Computed values

Compound, System, Functional, Remark, "Defect formation energy from the H-passivated site, charge state +1 [eV]", "Defect formation energy from the H-passivated site, charge state 0 [eV]", "Defect formation energy from the H-passivated site, charge state -1 [eV]"
SiO2/Si(111), "Si dangling bond (backed by three Si, a centre of the Pb family) near the interface, depth 0.8 Å in Si at interface 2, EF at the Si valence-band maximum, relative to isolated H2 molecules", HSE06, one site in one model; not checked against measurements, 1.12, 1.21, 2.17
"a C dangling bond (backed by three Si, a C adatom over a second-layer C) near the interface of SiO2 on the polar faces of 4H-SiC (model 2)", "0.4 Å into the amorphous SiO2 from interface 1, the Si face, (0001), of 4H-SiC against SiO2, Fermi level at the VBM of 4H-SiC, against H2 molecules", HSE06, one site in one model; not checked against measurements, -0.11, 2.41, 5.79